r²SCAN+rVV10 gives initially bare tetragonal SrTiO3(001), SrO-ended, after replacing 9.9 O per nm² by S (in-plane supercell area: 1.21 nm2) (remark: the slab may be too thin; this coverage is unstable against its neighbours, or a lower structure was missed) a mean Bader charge before the modification (surface Sr bonded to 2 S of the added atoms) of 1.63 e, a mean Bader charge after the modification (surface Sr bonded to 2 S of the added atoms) of 1.60 e, a mean length of the intact back bonds to O before the modification (surface Sr bonded to 2 S of the added atoms) of 2.724 Å and a mean length of the intact back bonds to O after the modification (surface Sr bonded to 2 S of the added atoms) of 2.833 Å.

r²SCAN+rVV10 gives initially bare diamond(100), with symmetric dimers (2×1), after adsorbing 4.0 HF per nm² (in-plane supercell area: 1.01 nm2) (remark: r2SCAN+rVV10's magnetism here may be an artefact) a mean Bader charge before the modification (surface C bonded to 1 F of the added atoms) of -0.04 e, a mean Bader charge after the modification (surface C bonded to 1 F of the added atoms) of 0.60 e, a mean length of the intact back bonds to C before the modification (surface C bonded to 1 F of the added atoms) of 1.470 Å and a mean length of the intact back bonds to C after the modification (surface C bonded to 1 F of the added atoms) of 1.556 Å.

r²SCAN+rVV10 predicts that initially clean GaAs(110) with 8.9 adsorbed HBr molecules per nm² (in-plane supercell area: 1.35 nm2) (remark: a rebuilt layer, which a real surface needn't reach) has a mean Bader charge before the modification (lifted surface Ga bonded to 1 Br of the added atoms) of 0.68 e and a mean Bader charge after the modification (lifted surface Ga bonded to 1 Br of the added atoms) of 0.98 e.

r²SCAN+rVV10 predicts that a rearranged form of fluorinated α-Al2O3(1-102), with terminal F and bridging F, after adsorbing 1.6 HF per nm² (in-plane supercell area: 1.22 nm2) (remark: a rebuilt layer, which a real surface needn't reach) has a mean Bader charge before the modification (surface O bonded to 1 H of the added atoms) of -1.71 e, a mean Bader charge after the modification (surface O bonded to 1 H of the added atoms) of -1.48 e, a mean length of the intact back bonds to Al before the modification (surface O bonded to 1 H of the added atoms) of 1.739 Å and a mean length of the intact back bonds to Al after the modification (surface O bonded to 1 H of the added atoms) of 1.814 Å.

r²SCAN+rVV10 gives 4H-SiC(000-1), with one H on each top C atom, after replacing 6.1 H per nm² by Cl (0.98 nm² cell) (remark: on the hexagonally stacked one of this polytype's two terraces) a mean Bader charge before the modification (surface C bonded to 1 Cl of the added atoms) of -2.19 e, a mean Bader charge after the modification (surface C bonded to 1 Cl of the added atoms) of -1.96 e, a mean length of the intact back bonds to Si before the modification (surface C bonded to 1 Cl of the added atoms) of 1.873 Å and a mean length of the intact back bonds to Si after the modification (surface C bonded to 1 Cl of the added atoms) of 1.883 Å.

r²SCAN+rVV10 predicts that Ge(111):H with one H on every top-layer Ge atom, plus 3.2 adsorbed H per nm² (in-plane supercell area: 1.25 nm2) (remark: a rebuilt layer, which a real surface needn't reach) has a mean Bader charge before the modification (lifted surface Ge bonded to 1 H of the added atoms) of 0.31 e and a mean Bader charge after the modification (lifted surface Ge bonded to 1 H of the added atoms) of 0.97 e.

r²SCAN+rVV10 predicts that the (111) surface of CoSi2, terminated by a Si-Co-Si trilayer and initially bare, after adsorbing 0.9 S per square nanometre (in-plane supercell area: 1.10 nm2) has a mean Bader charge before the modification (surface Co bonded to 1 S of the added atoms) of -1.02 e, a mean Bader charge after the modification (surface Co bonded to 1 S of the added atoms) of -0.74 e, a mean length of the intact back bonds to Si before the modification (surface Co bonded to 1 S of the added atoms) of 2.287 Å and a mean length of the intact back bonds to Si after the modification (surface Co bonded to 1 S of the added atoms) of 2.327 Å.

r²SCAN+rVV10 predicts that the clean ZrN(100) surface after uptake of 1.2 I atoms/nm² (in-plane supercell area: 0.84 nm2) has a mean Bader charge before the modification (surface Zr bonded to 1 I of the added atoms) of 2.00 e, a mean Bader charge after the modification (surface Zr bonded to 1 I of the added atoms) of 2.11 e, a mean length of the intact back bonds to N before the modification (surface Zr bonded to 1 I of the added atoms) of 2.267 Å and a mean length of the intact back bonds to N after the modification (surface Zr bonded to 1 I of the added atoms) of 2.299 Å.